Calculated properties

LDA predicts that Mo2Re2S7Se (P3m1) (+3% biaxial strain in the (0001) plane) has a N(E) within ~0.4 eV of EF of 0.446 states/eV per atom.

PBEsol predicts that cubic AgO2 (Fd-3m, No. 227) (lattice parameters set to CuO2 values) (remark: doubtful) has a N(E) within ~0.4 eV of EF of 1.021 states/eV per atom.

PBE gives trigonal VHfTaC3 (P-3m1, No. 164) (-0.8% [0001] uniaxial strain) a N(E) within ~0.4 eV of EF of 0.338 states/eV per atom, an E_strain of 1.033 meV atom⁻¹ and a uniaxial stress (tension positive) of -3.553 GPa.

vdW-DF-C09 predicts that WSnS3Te (P21/m) has a N(E) within ~0.4 eV of EF of 0.371 states/eV per atom.

PBEsol predicts that Pb2HfNbO6 (P4/mmm) (P4/mmm order with 33% unlike pairs) has a N(E) within ~0.4 eV of EF of 0.337 states/eV per atom and an energy per atom referenced to the Fm-3m atomic arrangement of -0.857 meV atom⁻¹.

PBE+D3(BJ) gives trigonal TaTi3S8 (P-3m1, No. 164) (lattice parameters set to TaTi3Se8 values) a N(E) within ~0.4 eV of EF of 0.289 states/eV per atom.

PBEsol gives LiV2O4 (P21/m) (-1.5% uniaxial strain along [001]) a N(E) within ~0.4 eV of EF of 0.526 states/eV per atom, a spin polarisation near the Fermi level of 83.46 % and a highest spin magnetic moment among all atomic sites of 1.346 μ_B.

PBE gives delta-MoN (P63mc, No. 186) (ε_biax = +2.25% in the (0001) plane, all other strains zero) a N(E) within ~0.4 eV of EF of 0.385 states/eV per atom.

PBEsol predicts that monoclinic TaMoN2 (C2/m, No. 12) (-1.6% [010] uniaxial strain) has a N(E) within ~0.4 eV of EF of 0.379 states/eV per atom.

PBE+D3(BJ) gives trigonal MoReSn2S8 (P3m1, No. 156) (ε_biax = -3% in the (0001) plane, all other strains zero) a N(E) within ~0.4 eV of EF of 0.284 states/eV per atom, an E_strain of 28.41 meV atom⁻¹ and an average in-plane normal stress (+ tensile, − compressive) of -8.074 GPa.

revPBE predicts that orthorhombic CoNi3Si8 (Pmmm, No. 47) (remark: doubtful) has a N(E) within ~0.4 eV of EF of 0.206 states/eV per atom.

PBE+D3(BJ) gives trigonal Re3VS5Se3 (P3m1, No. 156) a N(E) within ~0.4 eV of EF of 0.753 states/eV per atom, a highest spin magnetic moment among all atomic sites of 0.070 μ_B and a spin polarisation near the Fermi level of 1.18 %.

PBEsol predicts that orthorhombic Co3NiSi8 (Cmmm, No. 65) (-4.5% equibiaxial strain in (001)) has a N(E) within ~0.4 eV of EF of 0.254 states/eV per atom and an average in-plane normal stress (+ tensile, − compressive) of -19.13 GPa.

LDA gives orthorhombic ZrHf3Si8 (C222, No. 21) a N(E) within ~0.4 eV of EF of 0.320 states/eV per atom.

PBEsol gives trigonal Ge2C (P3m1, No. 156) (at p = 6 GPa) a N(E) within ~0.4 eV of EF of 0.145 states/eV per atom.

PW91 predicts that CrTiCO (Cm) has a N(E) within ~0.4 eV of EF of 0.660 states/eV per atom.